First-principles data

We ran r2SCAN+rVV10 on LiEuF₃ in Pnma and found that its magnetic moment is 1.4 μB per atom.